## ZnZr₂N (space group R-3m), (11-20) facet, 4.9 Å film
r²SCAN+SOC results
work function Φ: 3.54 eV